Ti3VC3 [Cmcm], (010) surface, ending in V over Ti2C3 by r2SCAN meta-GGA -> local magnetic moment of the topmost V atoms 0.80 μ_B